{"formula": "low-density a-InGaZnO₄ (ρ = 4.75 g/cm³)", "case": "O atom (neighbours In at 2.00 Å (which has 5 O), In at 2.07 Å (6 O), In at 2.09 Å (5 O)), defect-free, quenched sample 5, 1 eV broadening, energy scale calibrated to ZnO's measured peak", "xc": "LAK with a full core hole on r²SCAN geometries", "remark": "such values missed their lab check; a learned potential made the glass", "onset of the O K-edge absorption (where the cross-section reaches 0.25 Mb) [eV]": 531.53, "centroid of the O K-edge absorption (over 528 to 548 eV) [eV]": 538.50, "peak energy of the O K-edge absorption (1st of 2 peaks) [eV]": 534.1, "peak energy of the O K-edge absorption (2nd of 2 peaks) [eV]": 540.1}
{"formula": "amorphous In-Ga oxide (In:Ga = 2:1)", "case": "O atom (neighbours Ga at 1.85 Å (which has 5 O), Ga at 2.05 Å (5 O), In at 2.18 Å (6 O), In at 2.29 Å (7 O)), defect-free, quenched sample 4, 1 eV broadening, energy scale calibrated to ZnO's measured peak", "xc": "r²SCAN with a full core hole", "remark": "such values missed their lab check; a learned potential made the glass", "onset of the O K-edge absorption (where the cross-section reaches 0.25 Mb) [eV]": 532.24, "centroid of the O K-edge absorption (over 528 to 548 eV) [eV]": 538.50, "peak energy of the O K-edge absorption (1st of 2 peaks) [eV]": 533.9, "peak energy of the O K-edge absorption (2nd of 2 peaks) [eV]": 538.1}